Within PBE+D3, orthorhombic BaSrOI2 in Ima2, no. 46 (remark: doubtful: it includes the strain energy of another functional's geometry) is found to have an energy of mixing from Sr2OI2 and Ba2OI2 in the Ibam structure of 6.840 meV/atom.
Ba3SrO2I4 in Cm was studied in PBE, where its energy of mixing from Sr2OI2 and Ba2OI2 in the Ibam structure equals 2.617 meV/atom.